Computed values

* TlAc2PuO8 [P2/m]: r2SCAN mh at 3° to the (100) plane normal 3.9 mₑ, hole effective mass along [010] 6.5 mₑ, hole effective mass at 3° from the c axis 9.1 mₑ
* Ba4TiIr2O10 [Cmc21]: r2SCAN a-axis hole effective mass 2.0 mₑ, c-axis hole effective mass 5.8 mₑ, hole effective mass along [010] 21 mₑ